Compound & Space group & Case & Theory & Result \\
\hline
cubic KNa$_{2}$Bi & Fm$\bar{3}$m, no. 225 & - & B3PW91 & computed band-gap energy 1.0 eV \\
monoclinic MgZn$_{4}$Se$_{3}$Te$_{2}$ & Cm, no. 8 & (001) in-plane biaxial strain of -2% & PBEsol & atomic volume 25 A^3/atom \\
orthorhombic MgZnO$_{2}$ & C222, no. 21 & at the lattice parameters of CdZnO$_{2}$ & r2SCAN & mean NN distance 2.078 angstrom; mean bond length between the Mg site and its 4 nearest neighbours 2.077 angstrom \\
monoclinic YNbSe$_{4}$ & C2/c, no. 15 & - & r2SCAN & wavenumber of the lowest-lying optical phonon at the Brillouin zone centre (negative if imaginary) 56.91 1/cm \\